Computed values

| Crystal | Symmetry | System | Functional | Remark | Result |
|---|---|---|---|---|---|
| Ir3MgSi7 | R-3c | cell and coordinates from the r²SCAN meta-GGA | r2SCAN + Boltzmann transport with a constant relaxation time | this method missed its lab check on Hall coefficients for a constant mean free path | low-field ordinary Hall constant at 295 K for a field applied along the a direction (positive if hole-like) 7.84 ×10⁻¹⁰ m³/C; low-field ordinary Hall coeff. (295 K, B ∥ c, n-type negative) 9.86 ×10⁻¹⁰ m³/C; ordinary Hall coefficient R_0 in the weak-field limit at 295 K, averaged over directions (negative for electron-like carriers) 8.51 ×10⁻¹⁰ m³/C |
| O substituting for one Al atom at a depth of 2.5 Å in Al/Sc-terminated Al3Sc(111) | - | structural relaxation displaces oxygen from the site | rev-vdW-DF2 | this method missed its lab check on pure metals; metastable, as the impurity lies lower away from the site | E_f(O_Al) referenced to H2O(g) − H2(g) and solid Al 0.09 eV; impurity segregation energy, E(this site) − E(same site type 4.9 Å deep) -0.15 eV |